DFT results

1. Cu3Ge (#187), biaxial ε∥ = +1.5%, (0001) plane: DFT-PBEsol (remark: doubtful) energy relative to the unstrained cell 3.648 meV/atom
2. Co4Al3Fe (#229): DFT-PBE volume 11.5 Å³/atom
3. Mn3PtNi2Sb3 (P3m1): DFT-PBE (remark: doubtful: it includes the strain energy of another functional's geometry) energy of formation -0.23 eV/atom
4. HfZr2TiO8 (#121): DFT-PBE theoretical smallest direct gap 3.556 eV